Calculated properties

- WC-type ruthenium monoboride, Pt_Ru, 1 in 18: DFT-PBEsol substitutional energy 0.79 eV
- Ta₄V₉ (R3̄m, no. 166), Mn_V (6-fold site), 1 in 36: DFT-r2SCAN unit cell dimension a 4.971 angstrom, cell length c 27.06 angstrom, average distance from the dopant site to its 6 nearest neighbors 2.460 angstrom, ΔV_atom/V_atom -0.339 %
- BSi₂P (I4̄2d, no. 122), Sb_P, 1 in 16: r²SCAN+D3(BJ)-ATM substitutional energy 2.00 eV
- GaBP₂ (P3m1, no. 156), neutral B_Ga (site 1 of 2), 32-atom cell, from the pure elements: DFT-PBEsol ΔEf -0.15 eV
- Ta₅B₂P (Fmmm, no. 69), neutral V_Ta (4-fold site), 32-atom cell, from the pure elements: TM (remark: doubtful: it includes the strain energy of another functional's geometry) ΔEf 3.45 eV
- CdZn₂S₂Te (P3m1, no. 156), (112̄0) slab, 10.2 Å film: DFT-r2SCAN surface formation energy 0.31 J m-2
- Y₂Zn₂In (P4/mbm, no. 127), neutral Cᵢ, 30-atom cell: DFT (LDA) electronic DOS in a window of about ±0.4 eV centered on the Fermi energy 0.747 states/eV per atom
- LaCuIn3 (I4mm), (100) surface, 4.5 Å film: WC workfunction 3.83 eV
- MnFe₃PtNi₃ (P4mm, no. 99), (110) slab, 5.5 Å film: WC net spin moment 1.90 Bohr magnetons per atom
- Ag₃SnSe₃ (R3̄, no. 148), neutral Sn_Ag, 28-atom cell, from the pure elements: r²SCAN+rVV10 (remark: doubtful: it includes the strain energy of another functional's geometry) ΔEf -0.43 eV
- In₅AlAs₃Sb₃ (Pm, no. 6), Cd_In (site 4 of 5), 1 in 10: r²SCAN+rVV10 substitutional energy 0.75 eV
- KInO₂ (R3̄m, no. 166), Al_In, 1 in 7: r²SCAN+D3(BJ) substitutional energy -2.61 eV
- MoB₃ (molybdenum triboride) (R3̄m, no. 166), C_B, 1 in 24: DFT-PBEsol electronic DOS in a window of about ±0.4 eV centered on the Fermi energy 0.157 states/eV per atom
- Ca₆As₃O₂ (I4/mmm, no. 139), neutral V_As (8-fold site), 33-atom cell: DFT-PBEsol electronic DOS in a window of about ±0.4 eV centered on the Fermi energy 0.147 states/eV per atom
- SrCo2Al9 (P6/mmm), Zn substituting for Co, 1 in 4: PET-OMat-S (machine-learned potential) substitutional energy 2.51 eV
- PdNiCu₂ (R3̄m, no. 166), (101̄0) slab, 6.0 Å film: HISS (remark: doubtful) workfunction 4.58 eV
- LaPt₂Ga (Pnma, no. 62), Al_Pt (5-fold site), 1 in 16: BEEF-vdW (remark: doubtful: it includes the strain energy of another functional's geometry) substitutional energy 0.98 eV
- Cd₃ZnSTe₃ (Amm2, no. 38): sX-LDA theoretical largest Eg near the Fermi energy 0.540 eV, theoretical energy gap between occupied and unoccupied states 0.540 eV
- ordered Ga₀.₅Al₀.₅Sb (C222, no. 21), neutral V_Sb (site 2 of 2), 24-atom cell: WC theoretical energy gap between occupied and unoccupied states 0.000 eV
- In₂GaTe₃ (I4/mmm, no. 139): DFT (LDA) (remark: doubtful: it includes the strain energy of another functional's geometry) formation energy -0.26 eV atom⁻¹
- MgMoPd₆ (P4/mmm, no. 123), neutral V_Mg, 32-atom cell: DFT-r2SCAN electronic DOS in a window of about ±0.4 eV centered on the Fermi energy 0.642 states/eV per atom
- Na₂UO₄ (sodium monouranate) (Pbam, no. 55), (100) slab, 11.4 Å film: r²SCAN+D3(BJ) electron affinity 4.15 eV
- PdAuSb₂ (P3̄m1, no. 164), (101̄0) slab, 3.7 Å film: WC electronic DOS in a window of about ±0.2 eV centered on the Fermi energy 0.251 states/eV per atom
- Ba₄N₂FBr (R3̄m, no. 166), O_N, 1 in 8: DFT-r2SCAN unit cell dimension a 4.050 angstrom, cell length c 43.44 angstrom, average distance from the dopant site to its 6 nearest neighbors 2.785 angstrom, ΔV_atom/V_atom -1.151 %